Calculated properties

Within optB88-vdW//rev-vdW-DF2, the reaction H2* + Cl* → HCl* + H* on Al/Co-terminated CoAl(110) precovered with 7.7 Cl per nm² (slab area 0.91 × 10⁻¹⁴ cm² per cell) (remark: the same calculation in rev-vdW-DF2 missed its lab check on clean surfaces' barriers; DFT didn't follow the whole path) is found to have a reverse E_a relative to isolated adsorbed products of 0.52 eV.

Within optB88-vdW//rev-vdW-DF2, the reaction Si2H6* → SiH3SiH2* + H* on Co/Si-terminated CoSi(100) precovered with 1.3 iPr-amd per nm² (1.56 nm² cell, iPr-amd: N,N'-diisopropylacetamidinate) (remark: the same calculation in rev-vdW-DF2 missed its lab check on clean surfaces' barriers) is found to have a reverse E_a relative to isolated adsorbed products of 1.07 eV and an apparent activation barrier, referenced to the gas-phase reactant of -1.54 eV.

Within RPBE//rev-vdW-DF2, the surface reaction CH3OH* → CH2OH* + H* over Ir(111) in the presence of 1.9 adsorbed acac groups per nm² (1.61 nm² cell, acac: acetylacetonate) is found to have a reverse E_a relative to isolated adsorbed products of 0.69 eV.

Within RPBE//rev-vdW-DF2, the reaction cyclo[CCCHCHCHCH]* → cyclo[CCCCHCHCH]* + H* on Si-terminated tetragonal WSi2(112) precovered with 14.5 Si per nm² (slab area 1.24 × 10⁻¹⁴ cm² per cell) (remark: the surface itself rearranges; the layer rearranges into a lower form than its reference; the barrier may be far too high, as the path may not begin at the reactant's lowest pose; the search may have missed a lower arrangement of the layer) is found to have a reverse E_a relative to isolated adsorbed products of 2.03 eV.

the reaction SiH4* → SiH3* + H* on Ni/Si-terminated NiSi(111) precovered with 6.9 Cl per nm² (1.16 nm² cell) was studied in r²SCAN+rVV10//rev-vdW-DF2 (remark: the same calculation in rev-vdW-DF2 missed its lab check on clean surfaces' barriers; the layer rearranges into a higher form than its reference, and a lower one may exist), where its reverse E_a relative to isolated adsorbed products equals 0.70 eV.

Within RPBE//rev-vdW-DF2, the reaction Si3H8* → SiH3SiHSiH3* + H* on Si-terminated NiSi2(111) precovered with 1.7 PF3 per nm² (slab area 1.15 × 10⁻¹⁴ cm² per cell) (remark: an adsorbed state may be short-lived) is found to have a reverse E_a relative to isolated adsorbed products of 1.56 eV.

the cleavage of adsorbed Si3H8 to adsorbed SiH3SiHSiH3 plus adsorbed H on Ru/Si-terminated CsCl-type RuSi(110) precovered to 6.2 CO per nm² (slab area 0.97 × 10⁻¹⁴ cm² per cell) was studied in r²SCAN+rVV10//rev-vdW-DF2 (remark: the same calculation in rev-vdW-DF2 missed its lab check on clean surfaces' barriers; an adsorbed state may be short-lived; the barrier may be too high, as the path starts above the reactants' lowest state), where its reverse E_a relative to isolated adsorbed products equals 1.10 eV.

Al(CH3)3* → Al(CH3)2* + CH3* on the (110) face of IrAl, Al/Ir-terminated, with 7.8 Cl nm⁻² preadsorbed (slab area 1.02 × 10⁻¹⁴ cm² per cell) was studied in r²SCAN+rVV10//rev-vdW-DF2 (remark: the same calculation in rev-vdW-DF2 missed its lab check on clean surfaces' barriers; the layer rearranges into a higher form than its reference, and a lower one may exist; only an estimate, as no saddle converged), where its reverse E_a relative to isolated adsorbed products equals 0.52 eV.

the dissociation of adsorbed SiH2Cl2 into adsorbed SiHCl2 and H on the Br-covered, Si-terminated NbSi2(10-12) surface (6.5 Br nm⁻²) (slab area 1.53 × 10⁻¹⁴ cm² per cell) was studied in optB88-vdW//rev-vdW-DF2 (remark: the same calculation in rev-vdW-DF2 missed its lab check on clean surfaces' barriers; the surface itself rearranges; the layer rearranges into a higher form than its reference, and a lower one may exist), where its reverse E_a relative to isolated adsorbed products equals 0.82 eV and its apparent activation barrier, referenced to the gas-phase reactant equals 0.88 eV.

Within RPBE//rev-vdW-DF2, CH3CH2OH* dissociation to CH3CHOH* + H* on PF3/Rh(111) with 3.0 PF3 species/nm² (slab area 1.01 × 10⁻¹⁴ cm² per cell) is found to have a reverse E_a relative to isolated adsorbed products of 0.69 eV and a transition-state energy relative to that on the clean surface, both referenced to the gas phase of 0.11 eV.

Within r²SCAN+rVV10//rev-vdW-DF2, the reaction SiH2Cl2* → SiH2Cl* + Cl* on Ni-terminated δ-Ni2Si(100) (axes b < a < c) precovered with 5.7 CO per nm² (slab area 1.05 × 10⁻¹⁴ cm² per cell) (remark: the same calculation in rev-vdW-DF2 missed its lab check on clean surfaces' barriers; the layer rearranges into a higher form than its reference, and a lower one may exist; the barrier may be too high, as the path starts above the reactants' lowest state; the saddle has no imaginary mode on a rigid slab; the barrier may be too low, as DFT didn't follow the whole path) is found to have a reverse E_a relative to isolated adsorbed products of 1.18 eV.

Within optB88-vdW//rev-vdW-DF2, the reaction Si3H8* → SiH3SiH2* + SiH3* on Si-terminated PtSi(011) (axes b < a < c) precovered with 4.4 PF3 per nm² (slab area 1.58 × 10⁻¹⁴ cm² per cell) (remark: the same calculation in rev-vdW-DF2 missed its lab check on clean surfaces' barriers; the surface itself rearranges; the layer rearranges into a higher form than its reference, and a lower one may exist; an adsorbed state may be short-lived; the layer rearranges into a lower form than its reference; the layer has a lower arrangement that the search missed; the search may have missed a lower arrangement of the layer; only an estimate, as no saddle converged) is found to have a reverse E_a relative to isolated adsorbed products of 0.90 eV.